SnSSe [Ima2, no. 46] (Ima2 ordered phase, 57% dissimilar pairs) was studied in HSE06+D3(BJ) (remark: doubtful: it includes the strain energy of another functional's geometry), where its E − E(Ima2 order, 71% unlike pairs) equals -2.740 meV per atom.